Computed values

LDA on r2SCAN+rVV10 geometries run on a free-standing (0001) film of 7 cation layers cut from wurtzite (P63mc) ZnO, 2×2 cell, with 2 × (OH⁻ added on the positive face and H⁺ added on the negative face), doped with 1 Ca for Zn per 36 Å² cell, dopants in the middle layers (remark: not checked against measurements; sensitive to the arrangement of H; its sign can depend on which middle layer the dopants took) finished: Δ[E_vac(+P face) − E_vac(−P face)] on doping = -0.16 eV
r2SCAN+rVV10 run on a free-standing (001) film of 6 cation layers cut from polar orthorhombic (Pca21) ZrO2, polar axis c, 1×2 cell, with 2 × (OH⁻ added on the positive face and H⁺ added on the negative face), doped with 2 Sc for Zr and 1 O vacancy per 53 Å² cell, dopants in the outermost cation layer at the polarization's negative face (remark: not checked against measurements; sensitive to the arrangement of H) finished: Δ[E_vac(+P face) − E_vac(−P face)] on doping = 0.04 eV
r2SCAN on r2SCAN+rVV10 geometries run on unsupported (111) nanosheet comprising 6 cationic layers of orthorhombic Pca21-HfO2, polar c axis, 1×2 supercell, 2 OH⁻ adsorbed on the positive surface and as many H⁺ on the negative, 2 Al substituting for Hf and 1 O vacancy, all per 90 Å² cell, dopants in the central layers (remark: not checked against measurements; sensitive to the arrangement of H; its sign can depend on which middle layer the dopants took) finished: Δ[E_vac(+P face) − E_vac(−P face)] on doping = 0.08 eV
r2SCAN on r2SCAN+rVV10 geometries run on isolated AlN(0001) slab of 7 cation planes built from the P6_3mc wurtzite phase, 2×2 surface cell, positive face with 3 OH⁻ added, negative face with 3 H⁺ added, 1 Lu replacing Al per 33 Å² cell, located in the middle layers (remark: not checked against measurements; sensitive to the arrangement of H; its sign can depend on which middle layer the dopants took) finished: Δ[E_vac(+P face) − E_vac(−P face)] on doping = -0.15 eV